compound & method & remark & thermochemical threshold energy at 0 K [eV] \\
\hline
H-atom loss on electron ionization of gaseous AsH2 (products: AsH⁺ + H + 2 e⁻) & B2GP-PLYP-D3(BJ)//ωB97X-D3(BJ) & not checked against measurements & 12.34 \\